unpassivated Ni(111) surface, reaction MoO2Cl2 → MoO2Cl* + Cl* (dissociative adsorption), 0.83 nm² cell by rev-vdW-DF2//r2SCAN+rVV10 (remark: not checked against measurements) => reaction energy ΔE, separated reactants → product -2.09 eV, energy change from the separated reactants to the product, at the best site located -2.38 eV
bare Ge(100) slab with buckled Ge–Ge dimers in p(2×2) periodicity, reaction Ge2H6 → GeH2(GeH3)* + H*, 1.28 nm² cell by rev-vdW-DF2//r2SCAN+rVV10 (remark: not checked against measurements) => adsorbed-product state energy with respect to the isolated reactants -1.34 eV
organosilicate glass (SiCOH) with CH3/Si = 2/3 (Si27C18O45H54 model), reaction Si-O + H2 → Si-H + H-O of one molecule with one Si-O bond, at one 1.64 Å bond picked as typical, with the attacked Si bonded to 3 O and 1 C, and the leaving O to 2 Si at an angle of 134° to the bond by PBE0-D3(BJ) on r2SCAN+rVV10 geometries (remark: the same calculation in r2SCAN+rVV10 missed its lab check on reaction energies; the glass is a bond-switching model) => energy of the product minus that of the free molecule plus the empty glass 1.07 eV
CCHCHC* dissociation into CHCHC* and C* on the Al-terminated γ-TiAl(110) surface by r2SCAN+rVV10//rev-vdW-DF2 (remark: not checked against measurements; the slab's lower magnetic state isn't used) => reaction energy with each species adsorbed separately 0.39 eV
the reaction Ta(N(CH3)2)2* + H* → Ta(N(CH3)2)* + HN(CH3)2* on Si-terminated TaSi2(10-12) by RPBE//rev-vdW-DF2 (remark: this method puts whole depositions too far uphill) => reaction energy with each species adsorbed separately 0.05 eV
clean InAs (110), reaction Sb (adatom) + As (top layer) → Sb (top layer) + As (adatom) (an adatom's exchange into the top layer), 1.57 nm² cell by HSE06-D3(BJ)//r2SCAN+rVV10 (remark: not checked against measurements) => E_rxn 0.37 eV
fragmentation of adsorbed W(CO)6 into W(CO)5 and CO adspecies on Si-terminated t-WSi2(112) by rev-vdW-DF2 (remark: this method puts whole depositions too far uphill) => reaction energy with each species adsorbed separately -0.40 eV
CHCHCHCHC(a) → CCHCHCHC(a) + H(a) on the Ru(10-11) facet by optB88-vdW//rev-vdW-DF2 (remark: not checked against measurements) => reaction energy with each species adsorbed separately -0.30 eV